First-principles data

crystal & case & functional & remark & result \\
\hline
a-InGaZnO4 & In atom (bonded to 6 O; 3.77 Å from the defect) at an O vacancy with one H 4.0 Å away (charge -1; as H on metal; the missing O was bonded to 1 In, 1 Ga and 1 Zn; the metals nearest to the vacant site are Ga at 1.4 Å, In at 1.7 Å, Zn at 2.2 Å, Zn at 3.3 Å and In at 3.5 Å) & DFT-r2SCAN & not checked against measurements; a learned potential made the glass; metals trap two of the electrons, and in HSE06 such forms are almost never as stable as charge +1; without the cell's charged background, about 0.2 eV higher per unit of positive charge; with the core hole its sign may differ & initial-state indium 1s core-electron binding energy minus its mean value in the film without defects 0.12 eV; initial-state In 1s core-level shift (CLS) from the same atom's binding energy in the pristine structure 0.21 eV \\
adsorbed NH2NH on Mo(321) with preadsorbed N(CH3)2 at 3.6 per nm² & periodic surface cell of 1.11 square nanometres & rev-vdW-DF2 & - & shortest N-Mo distance (adsorbate N, surface Mo) 2.15 Å; length of the N–H bond in the adsorbed state 1.03 Å; N–N bond length in the adsorbate 1.46 Å \\
gaseous NH2OH & name: hydroxylamine & binary-encounter-Bethe (BEB) theory on G0W0 levels//ωB97X-D3(BJ) & this method missed its lab check & total electron-impact ionization cross section at the peak 4.86 Å² \\
hydroxylated monoclinic ZrO2(-111), with 2.3 terminal OH, 2.3 bridging OH and 2.3 H2O per nm² & reaction O-H* + MoO2Cl2 → O-MoO2Cl* + HCl (first ligand exchange), computational cell spanning 1.33 nm^2 & r2SCAN+rVV10 & not checked against measurements; other bonds change too & final-state energy with the by-product desorbed, referenced to the isolated reactants -1.33 eV; ΔE_rxn from separated reactants to products still adsorbed on the surface -1.86 eV; energy of desorption of the volatile reaction product 0.53 eV \\